Task: estimate the ωB97M-V//PBE0-D3(BJ) result for the gas-phase reaction SiH3(vinyl) → SiH3 + vinyl (remark: not checked against measurements).
Answer: enthalpy of bond dissociation at 298 K 406.0 kJ mol⁻¹, Gibbs free energy of reaction at 298 K and 1 bar 357 kJ mol⁻¹, Gibbs free energy of reaction at 500 K and 1 bar 323 kJ mol⁻¹ and Gibbs free energy of reaction at 700 K and 1 bar 290 kJ mol⁻¹

Task: estimate the ωB97M(2)//PBE0-D3(BJ) result for the gas-phase reaction ZnMe(OSiH3) → Zn(OSiH3) + Me (remark: the same calculation in ωB97M-V missed its lab check).
Answer: enthalpy of bond dissociation at 298 K 324.8 kJ mol⁻¹

Task: estimate the PBE0-D3(BJ) result for the gas-phase reaction SnH3(SMe) → SnH3 + SMe (remark: not checked against measurements).
Answer: enthalpy of bond dissociation at 298 K 277.9 kJ mol⁻¹ and entropy of reaction, ΔS$_{rxn}$ (T = 298 K, P = 1 bar) 148 J/(mol K)

Q: What does ωB97M(2)//PBE0-D3(BJ) give for the gas-phase reaction ReCp(CO)2(PH3) → ReCp(CO)(PH3) + CO (remark: not checked against measurements; a ground state's spin is unsure)?
A: The enthalpy of bond dissociation at 298 K is 298.8 kJ mol⁻¹.

Task: estimate the ωB97M-V//PBE0-D3(BJ) result for the gas-phase reaction Zn(acac)2(PMe3) → Zn(acac)2 + PMe3 (acac: acetylacetonato) (remark: not checked against measurements).
Answer: enthalpy of bond dissociation at 298 K 39.7 kJ mol⁻¹, Gibbs free energy of reaction at 298 K and 1 bar 0.0 kJ mol⁻¹, Gibbs free energy of reaction at 500 K and 1 bar -30 kJ mol⁻¹ and Gibbs free energy of reaction at 700 K and 1 bar -60 kJ mol⁻¹

Q: What does PBE0-D3(BJ) give for the gas-phase reaction GaMe2(NMe2) → GaMe2 + NMe2 (remark: not checked against measurements)?
A: The enthalpy of bond dissociation at 298 K is 320.5 kJ mol⁻¹ and the entropy of reaction, ΔS$_{rxn}$ (T = 298 K, P = 1 bar) is 191 J/(mol K).

Task: estimate the CCSD(T)//PBE0-D3(BJ) result for the gas-phase reaction WH5 → WH4 + H (remark: not checked against measurements).
Answer: enthalpy of bond dissociation at 298 K 232.8 kJ mol⁻¹

Task: estimate the PBE0-D3(BJ) result for the gas-phase reaction Sn(OH)2 → Sn(OH) + OH (remark: not checked against measurements).
Answer: enthalpy of bond dissociation at 298 K 389.8 kJ mol⁻¹ and entropy of reaction, ΔS$_{rxn}$ (T = 298 K, P = 1 bar) 146 J/(mol K)